Calculated properties

Tl2PaSbO6 (Fm-3m) by r²SCAN -> distance between the nearest antimony and oxygen atoms 2.01 Å, distance between the nearest protactinium and oxygen atoms 2.19 Å, distance between the nearest thallium and oxygen atoms 2.97 Å
Rb2PtP2 (Cmcm) by r²SCAN+rVV10 shifted to the HSE06 gap -> refractive index in the long-wavelength limit 2.72, optical dielectric constant 7.42, refractive index n (λ = 589 nm) 3.42, birefringence in the long-wavelength limit 0.604, birefringence at 589 nm 1.313, direct optical absorption onset E_onset at 1 μm⁻¹ 1.76 eV